{"formula": "Hg5O3BrF", "sg": "P-1", "xc": "r2SCAN+rVV10", "net spin moment [μ_B/atom]": 0.00}
{"formula": "LiMnO2", "sg": "C2", "xc": "r2SCAN", "net spin moment [μ_B/atom]": 1.00}
{"formula": "beryllium arsenide", "sg": "#115", "xc": "PBE", "net spin moment [μ_B/atom]": 0.00}
{"formula": "SrVNiAs2", "sg": "#129", "xc": "r2SCAN", "net spin moment [μ_B/atom]": 0.00}
{"formula": "NiZr3SbTe5", "sg": "#2", "xc": "r2SCAN", "net spin moment [μ_B/atom]": 0.00}
{"formula": "Pb3PdO4", "sg": "#99", "xc": "HSE06+D3", "net spin moment [μ_B/atom]": 0.00}
{"formula": "SrY2Se4", "sg": "#10", "xc": "HSEsol", "net spin moment [μ_B/atom]": 0.00}
{"formula": "Li2IrCuZn2", "sg": "P3m1", "xc": "r2SCAN", "net spin moment [μ_B/atom]": 0.00}
{"formula": "distrontium silicate", "sg": "#12", "xc": "PBE", "net spin moment [μ_B/atom]": 0.00}
{"formula": "BaTa2Se4", "sg": "#187", "xc": "r2SCAN+rVV10", "net spin moment [μ_B/atom]": 0.00}
{"formula": "Mg5Ni2Fe5O7", "sg": "#123", "xc": "r2SCAN", "remark": "the magnetic order is undecided", "net spin moment [μ_B/atom]": 0.93}
{"formula": "cesium tin triiodide", "sg": "#63", "xc": "r2SCAN+rVV10", "net spin moment [μ_B/atom]": 0.00}
{"formula": "Hf2TiCo4Sn", "sg": "#139", "xc": "r2SCAN", "net spin moment [μ_B/atom]": 0.50}
{"formula": "LiEuS2", "sg": "R-3m", "xc": "r2SCAN", "net spin moment [μ_B/atom]": 1.50}
{"formula": "KPt2Se3", "sg": "#166", "xc": "r2SCAN+rVV10", "net spin moment [μ_B/atom]": 0.00}
{"formula": "KBaBi", "sg": "#194", "xc": "PBE", "net spin moment [μ_B/atom]": 0.00}